At the r2SCAN+D3(BJ) level, a sheet of PdNb2S6 (C2/m) (1 layer) shows a cleaving energy of 0.44 J/m².
At the PBEsol+DMFT level, Bi replacing Ge (BiGe) in nickel orthogermanate (Ni$_{2}$GeO$_{4}$) (I4$_{1}$/amd) (1-in-4 replacement) shows a maximum long-time d-shell magnetic moment in the paramagnetic phase of 1.862 μB and a largest equal-time local magnetic moment of any d shell of 1.902 μB.
According to GGA-PBEsol, a neutral Hf vacancy (next to 4 Ge) in Hf3Ge (P1) (32-atom cell) has a DOS within ~0.4 eV of E$_{F}$ of 0.905 states/eV per atom.
According to BLYP, the (11-20) surface of ordered GeS$_{0.2}$Se$_{0.6}$Te$_{0.2}$ (R3m) (4.0 Å thick) has a VBM depth below vacuum of 4.60 eV.